DFT results

Formula & Symmetry & Functional & Heat of formation [eV/atom] \\
\hline
La2TiN2S2 & I4/mmm & PET-OMAD-S (machine-learned potential) & -1.74 \\